Cd2BeZnS2Se2 (Pm); HSE06 (remark: doubtful: it includes the strain energy of another functional's geometry); ΔH_mix relative to CdZnSSe (Pmn21) and CdBeSSe (Pmn21) 6.964 meV per atom